We ran rev-vdW-DF2 on an ordered monolayer of the thiol C12H10S (R-SH → RS* + H*, R = biphenyl-4-yl, H* on a surface anion) on bare rutile TiO2(110) (5.23 molecules per nm², 2 per cell) (remark: not checked against measurements; sensitive to the slab's thickness; not every molecule is bonded to the surface; protons moved, so the layer isn't quite the equation's product) and found that its reaction energy per molecule (from the uncoated surface and the gas, negative if favourable) is -1.03 eV and its reaction energy per area (from the uncoated surface and the gas, negative if favourable) is -5.4 eV/nm².